Simulation summary

Q: What does r²SCAN give for an In atom (bonded to 5 O; 3.94 Å from the defect) at an O vacancy with one H 3.8 Å away (charge -1; as H on metal; the missing O was bonded to 3 In and 1 Zn; the metals nearest to the vacant site are Zn at 1.8 Å, In at 1.8 Å, In at 2.2 Å, Zn at 2.9 Å and In at 3.2 Å) in amorphous indium zinc oxide with an atomic In:Zn ratio of 2:1 (remark: such values missed their lab check, which had only other elements; a learned potential made the glass; it may ionize in a larger cell; metals trap two of the electrons, and in HSE06 such forms are almost never as stable as charge +1)?
A: The ¹¹⁵In quadrupolar coupling constant C_Q is 324 MHz and the EFG asymmetry parameter η is 0.20.

Q: What does LAK on r2SCAN geometries give for an In atom (bonded to 6 O; 3.38 Å from the defect) at an O vacancy holding one H (charge +1; as H on metal; the missing O was bonded to 2 In and 1 Ga; nearest metals Ga at 1.9 Å, In at 2.1 Å, In at 2.2 Å, In at 3.4 Å and In at 3.6 Å) in amorphous indium gallium oxide with an atomic In:Ga ratio of 2:1 (remark: such values missed their lab check, which had only other elements; a learned potential made the glass; the sign means little, as η is near 1)?
A: The ¹¹⁵In quadrupolar coupling constant C_Q is 304 MHz.